DFT results

PdCuRb2F6 in I4/mmm by r2SCAN shifted to the HSE06 gap => n(E ⊥ c) at 589 nm 1.89, refractive index at 589 nm for light polarized along c 1.79
Mn5CuO12 in C2/m by r2SCAN+U+rVV10 shifted to the HSE06 gap => n(589 nm, E ⊥ ab) 2.47, refractive index n along [010] at λ = 589 nm 3.20, n (E ∥ a, λ = 589 nm) 3.31